Simulation summary

1. monoclinic Co1 Ni2 Sn4 [C2/m]: r2SCAN interband ε2 at 3 eV 19, interband ε2 at 5 eV 9.9